Simulation summary

A C atom (bonded to 4 Si at 1.88 Å; 6.4 Å into the 4H-SiC from the interface at the Si face (0001) of 4H-SiC) in a stack of 4H-SiC/SiO<sub>2</sub> heterostructure formed on the polar faces (model no. 3) was studied in HSE06 (remark: one small model of the interface), where its intrinsic-atomic-orbital (IAO) charge of C (ground state) equals -1.06 e.
Within HSE06, an added C atom (bonded to 1 H at 1.09 Å and 3 O at 1.39 to 1.42 Å; 0.6 Å into the amorphous InGaZnO4 from the interface) at C on O's site with added H (charge +3; 0.3 Å into the amorphous InGaZnO4 from the interface) in a stack of a-Al<sub>2</sub>O<sub>3</sub>-coated a-InGaZnO<sub>4</sub> (remark: one small model of the interface; includes a wider rearrangement of the stack; atoms move off their sites; a lower structure may be missing) is found to have an intrinsic-atomic-orbital (IAO) charge of C (ground state) of 0.48 e.